Calculated properties

r2SCAN run on In/InAs(001) finished: interfacial energy = 0.427 J m-2
r2SCAN run on TiSi₂/InAlP₂(110) finished: interfacial energy = 1.06 J m-2
r2SCAN run on Os/In₂AsP(001) finished: interfacial energy = 1.51 J m-2
r2SCAN run on In on GaP(110) finished: interfacial energy = 0.409 J m-2
r2SCAN run on ScAs/Ge(111) finished: interfacial energy = 0.373 J m-2
r2SCAN run on Ti5Ge3 on BeTe(001) finished: interfacial energy = 0.875 J m-2
r2SCAN run on Y/Si(001) finished: interfacial energy = -2.05 J m-2
r2SCAN run on ScSi/BAs(001) finished: interfacial energy = 0.461 J m-2
r2SCAN run on ScSi on CdSe(0001) finished: interfacial energy = -1.39 J m-2
r2SCAN run on Be/Si(111) finished: interfacial energy = 1.28 J m-2
r2SCAN run on GdSi/BeTe(001) finished: interfacial energy = -0.0318 J m-2
r2SCAN run on Hf/GaP(110) finished: interfacial energy = -0.936 J m-2